DFT results

Formula, Case, Functional, Remark, Scatter (1σ) of the core-level O 1s binding-energy shift (over 7 sites) [eV]
amorphous InGaZnO4 (cooled at 3 K/ps), hydroxyl's O at an O vacancy holding two H (charge +2), r²SCAN ΔSCF, a learned potential made the glass; some sites include a lasting rearrangement of the glass, 0.49